Computed values

Task: estimate the optB88-vdW result for RbI2 (space group I4/mmm).
Answer: lowest ω_opt(Γ) (< 0 if imaginary) 18.33 cm^-1

Q: What does PBE0-1/3 give for MgInAlTe4 (space group I-4) (+2% uniaxial strain along [100])?
A: The theoretical smallest direct gap is 3.479 eV.

Q: What does DFT (PBEsol) give for Ba2BeN2 (space group I4/mmm) (remark: doubtful)?
A: The mean high-frequency relative permittivity is 6.749 and the n_avg (long-wavelength limit, mean over directions) is 2.598.

Task: estimate the DFT (PBEsol) result for Pt2Ga2Al (space group P-3m1, no. 164).
Answer: B0 157 GPa

Q: What does r²SCAN+D3(BJ) give for CuIn (space group P6_3/mmc, no. 194) (uniaxial strain ε = -1.5% along [1-100])?
A: The theoretical bandgap energy is 0.00 eV.

Q: What does DFT (PBEsol) give for HfWSi (space group Pnma, no. 62) (remark: without LO-TO splitting)?
A: The highest optical phonon frequency at Γ is 421 cm^-1.

Task: estimate the DFT (PBEsol) result for SrNiTeO6 (space group P312, no. 149).
Answer: atomic volume 13.2 Å^3/atom

Q: What does HSE06 hybrid DFT give for Na3TeF (space group Pm-3m, no. 221) (P = 4 GPa)?
A: The theoretical smallest direct gap is 4.029 eV.

Q: What does SCAN give for Cd3SbBr2Cl (space group Pm) (remark: doubtful: it includes the strain energy of another functional's geometry)?
A: The alloy formation enthalpy from the Pm parent compounds Cd3SbBr3 and Cd3SbCl3 is 0.256 meV atom⁻¹.

Q: What does DFT (PBEsol) give for NaLi3TiS4 (space group P-43m, no. 215)?
A: The stiffness matrix element C44 is 4.79 GPa, the ν (Hill average) is 0.346, the isotropic aggregate VP is 4.439 km/s, the isotropic aggregate VS is 2.152 km/s and the θD^el is 255.3 K.

Task: estimate the DD-PBE0 result for Sr2PbS4 (space group P21/m) (on the lattice of Sr2GeS4).
Answer: theoretical bandgap energy 2.10 eV

Task: estimate the SOGGA result for CsNdS2 (space group P6_3/mmc, no. 194) (P = 2 GPa) (remark: doubtful: the run may have ended in a false, metastable or unconverged electronic or spin state).
Answer: maximum local spin moment 2.873 Bohr magnetons